Simulation summary

Calculations on AuCu₄La (space group F4̄3m, no. 216) with r2SCAN yield a volume-normalized absorption cross section of a small nanosphere in water (400–700 nm) of 14 μm²/μm³ and a volume-normalized absorption cross section of a small nanosphere in water (700–1350 nm) of 9.4 μm²/μm³.